First-principles data

| crystal | symmetry | functional | transverse speed of sound in a polycrystal [km/s] | elastic Debye temperature [K] |
|---|---|---|---|---|
| Fe6Ni2AsP3 | Pm | MACE-MPA-0 (machine-learned potential) | 2.749 | 408.8 |
| MgZnAl4O8 | F-43m | DFT (PBE) | 5.015 | 778.1 |
| YTiO3 | R3c | SevenNet-l3i5 (machine-learned potential) | 3.131 | 454.7 |
| Sr3Ca5 | I4/mmm | MACE-MPA-0 (machine-learned potential) | 1.769 | 163.6 |
| CsK3F4 | Pm-3m | DFT (PBEsol) | 2.145 | 257.4 |
| Hf6NbVN8 | P2/m | MACE-MPA-0 (machine-learned potential) | 3.117 | 462.5 |
| Co2IrAl3 | P-3m1 | MACE-MPA-0 (machine-learned potential) | 3.500 | 501.1 |
| Fe5PtNi4 | P4/mmm | DFT (PBEsol) | 3.225 | 476.1 |
| Ti4NiPt3Si4 | P-43m | DFT (PBE) | 3.039 | 397.6 |
| Mn3Co | Pm-3m | MEAM (force field) | 2.451 | 360.2 |
| Si3Ge5 | P-43m | r2SCAN meta-GGA | 3.775 | 444.2 |
| Al3GaAs4 | P-43m | MACE-MPA-0 (machine-learned potential) | 2.951 | 343.1 |
| Mg2ZnCd3O6 | Cm | SevenNet-l3i5 (machine-learned potential) | 2.404 | 330.8 |
| Co3NiH4 | Pm-3m | PET-OMat-S (machine-learned potential) | 3.149 | 567.5 |
| RuPd3 | Pm-3m | PET-OMAD-S (machine-learned potential) | 2.841 | 390.6 |
| Cd4ZnS3Se2 | Imm2 | DFT-LDA | 1.955 | 226.3 |
| Sr4Hf3NbO12 | P-1 | SevenNet-0 (machine-learned potential) | 3.085 | 427.6 |
| Ti4V4Mn4FeCo3 | I4mm | SevenNet-0 (machine-learned potential) | 2.420 | 352.9 |
| Y4Sc2AlInN8 | P1 | MACE-MPA-0 (machine-learned potential) | 4.201 | 585.2 |
| CdAlInO4 | Imma | MACE-MPA-0 (machine-learned potential) | 3.055 | 438.8 |
| In3GaP2As2 | Pm | r2SCAN meta-GGA | 2.603 | 292.9 |
| Cd3ZnSe2Te2 | Cm | DFT (PBE) | 1.700 | 180.5 |
| Cs2HgTeS | Pmc2_1 | PET-MAD-S 1.6 (machine-learned potential) | 1.059 | 100.9 |
| YNbO4 | P2_1 | DFT (PBEsol) | 3.708 | 540.5 |